DFT results

Task: estimate the ωB97M-V//r2SCAN+rVV10 result for the reaction NH3(g) + CH3* → NH2* + CH4(g) (exchange with a surface group; the molecule's H atom bonds to the surface group's C atom, and the rest of the molecule stays on the surface) at a surface Al atom next to Ga on otherwise H-terminated GaN(0001) (H coverage of 3/4 monolayer, adjacent Ga-H group, surface supercell of 1.05 nm²) (remark: not checked against measurements).
Answer: activation barrier (from the adsorbed state) 1.39 eV, transition-state energy (relative to the separated reactants) -0.62 eV and reverse barrier (from the adsorbed products) 0.80 eV

Q: What does DFT (r2SCAN) give for hydrogen interstitial (H_i) in amorphous Sn-Zn oxide with Sn:Zn = 1:2 (averaged across sites) (remark: a learned potential made the glass; not checked against measurements; the RPA puts such levels lower in energy; some of its traps are shallow in r2SCAN, and may ionise in a larger cell)?
A: The transition level below conduction band (+1/-1) is -0.73 eV, the transition level below conduction band (+1/-1, after any downhill hop at each charge) is -0.75 eV and the transition level below conduction band (+1/-1, counting only the hydride at -1) is -1.02 eV.

Q: What does DFT (r2SCAN) give for an O atom (bonded to 2 In and 1 Ga; 3.34 Å from the defect) at an O vacancy (charge +2; the missing O was bonded to 2 In and 1 Zn; nearest metals In at 2.4 Å, Zn at 2.5 Å, In at 2.6 Å, In at 3.3 Å and In at 3.6 Å) in amorphous In-Ga-Zn oxide (In:Ga:Zn = 10:1:1) (remark: not checked against measurements; a learned potential made the glass; the structure isn't a minimum in HSE06; includes a lasting rearrangement of the glass; without the cell's charged background, about 0.2 eV higher per unit of positive charge; with the core hole its sign may differ)?
A: The initial-state O 1s binding-energy shift (relative to its element's mean in the defect-free film) is -0.01 eV and the initial-state O 1s binding-energy shift (relative to the same atom without the defect) is 0.35 eV.

Q: What does DFT (r2SCAN) give for a freestanding (110) thin film (t = 3.1 nm) of Pt-Al compound PtAl [P2_13, No. 198] (54-atomic-layer slab, both surfaces Al-terminated and cut 0.65 Å above the next Al/Pt layer, T = 300 K, transport along [001], projected onto atomic spheres)?
A: The share of the ballistic conductance (layer 49 from the top, Al) is 0.4 %, the share of the ballistic conductance (layer 50 from the top, Al/Pt) is 3.4 %, the share of the ballistic conductance (layer 51 from the top, Pt) is 2.9 %, the share of the ballistic conductance (layer 52 from the top, Pt) is 3.9 %, the share of the ballistic conductance (layer 53 from the top, Al/Pt) is 4.5 % and the share of the ballistic conductance (layer 54 from the top, Al) is 1.0 %.

Task: estimate the r2SCAN on r2SCAN+rVV10 geometries result for a surface O atom (bonded to H and 2 Hf; 0.6 Å below the adsorbate-free surface's top heavy atom) beside the adsorbed product of the step O-H* + Zr(NMe2)4 → O-Zr(NMe2)3* + HNMe2 on hydroxylated monoclinic HfO2(-111), with 2.3 terminal OH, 2.3 bridging OH and 2.3 H2O per nm² (coverage 0.76 per nm²) (remark: the product may have lower forms).
Answer: Bader charge of O (ground state) -1.31 e and Bader charge of O (with the core hole, counting its charge) -0.84 e

Q: What does r2SCAN + defect scattering theory give for interstitial N next to a vacancy of Al in CuAl2 [I4/mcm] (remark: not checked against measurements)?
A: The residual resistivity in the dilute limit (averaged over directions) is 16.1 μΩ cm per at.%, the residual resistivity in the dilute limit (along a) is 16.4 μΩ cm per at.% and the residual resistivity in the dilute limit (along c) is 15.5 μΩ cm per at.%.

Task: estimate the rev-vdW-DF2 result for the surface step Al(CH3)3Cl* → Al(CH3)2Cl* + CH3* on aluminum/copper-terminated η2-CuAl(001), cell axes b < c < a (remark: this method missed its lab check; further bonds break past the saddle).
Answer: activation barrier from the adsorbed reactant 0.10 eV

Task: estimate the LC-ωPBE-D3(BJ)/SMD//B3LYP-D4 result for the aqueous reaction H2O + Sn(OH)3(NHSnF3) → Sn(OH)3(NH2) + SnF3(OH) (undissociated molecules at 1 mol/L in pure water, no explicit solvent) (remark: checked against only a few measurements).
Answer: Gibbs energy of reaction at 25 °C -3.6 kJ/mol

Task: estimate the scalar-relativistic r2SCAN result for an isolated pair of neutral Hf and Tl atoms (lowest electronic state found, positive if the Tl end is positive).
Answer: dipole moment (0.45 Å apart) -1.90 D, dipole moment (0.5 Å apart) -2.41 D, dipole moment (0.6 Å apart) -3.80 D, dipole moment (0.7 Å apart) -6.05 D, dipole moment (0.8 Å apart) -4.93 D and dipole moment (0.9 Å apart) -4.67 D

Task: estimate the DFT (r2SCAN) result for a free-standing 3.08 nm thick (111) film of Rh [Fm-3m] (14 atomic layers, with 8 H atoms/nm² adsorbed in an ordered layer on the top face, 300 K, current along [10-1], by projection on atomic spheres) (remark: magnetic here, unlike the bulk, perhaps spuriously; functionals differ widely on its moments).
Answer: share of the ballistic conductance carried by surface states (over 75% of their weight within 5 Å of the surface) 1 %

Task: estimate the HSE06 on r2SCAN geometries result for a Ga atom (bonded to 5 O at 1.85 to 2.10 Å) in amorphous In-Ga-O with In:Ga = 1:5 (melt-quench model no. 6, without defects) (remark: such values missed their lab check; a learned potential made the glass).
Answer: quadrupole coupling C_Q of ⁷¹Ga -21.1 MHz

Q: What does HSE06-D3(BJ)//r2SCAN+rVV10 give for the reaction Ni* + F* + SiI4(g) → NiI* + SiFI3(g) at a top Ni atom (originally bonded to 5 F) on (110) facet of NiF2 (in-plane supercell area: 1.20 nm2) (remark: not checked against measurements)?
A: The reaction energy of the ligand's uptake is -0.86 eV.

Q: What does optB88-vdW//rev-vdW-DF2 give for the reaction AlH3(N(CH3)3)* → AlH2(N(CH3)3)* + H* on Al/Ni-terminated NiAl(110) precovered with 3.7 (Cp) per nm² (periodic surface cell of 1.64 square nanometres) (remark: the same calculation in rev-vdW-DF2 missed its lab check on clean surfaces' barriers; the layer rearranges into a higher form than its reference, and a lower one may exist)?
A: The activation barrier from the adsorbed reactant is 0.12 eV and the energy of the transition state relative to the gas-phase reactant is -1.12 eV.

Q: What does r2SCAN+rVV10 give for zinc blende GaN with Zn on 37.5% of the cation sites and W on 12.5% of the cation sites (stress-free, one quasi-random Ga24Zn18W6N48 cell)?
A: The effective coordination number of Ga is 3.8, the mean bond length of Ga is 1.938 Å, the effective coordination number of Zn is 3.6, the mean bond length of Zn is 2.008 Å, the effective coordination number of W is 3.9 and the mean bond length of W is 1.870 Å.

Q: What does r2SCAN+rVV10 give for the reaction Si-N + H2 → Si-H + H-N of one molecule with one Si-N bond in hydrogenated amorphous SiCN with 21 atomic percent hydrogen (simulated as Si46N32C26H28) (at one 1.81 Å bond picked as typical, with the attacked Si bonded to 3 N and 1 C, and the leaving N to 3 Si at angles of 113° and 121° to the bond, with the molecule beside it, before it reacts) (remark: the glass is a bond-switching model; other bonds change too)?
A: The Bader charge of the attacked Si is 3.01 e, the Bader charge of the leaving N is -2.27 e, the Bader charge of the molecule's attacking H is 0.00 e and the Bader charge of the transferred H is -0.03 e.

Q: What does r2SCAN+rVV10//rev-vdW-DF2 give for CH3CH2OH* → CH3CH2O* + H* on Pt(111) (remark: the same calculation in rev-vdW-DF2 missed its lab check)?
A: The activation barrier from the adsorbed reactant is 0.86 eV and the energy of the transition state relative to the gas-phase reactant is -0.01 eV.